r2SCAN+rVV10 gives AgW2 (space group Fmmm) a density of states within about 0.2 eV of the Fermi level of 0.648 states/eV per atom and a mean Fermi velocity of 5.445 10⁵ m/s.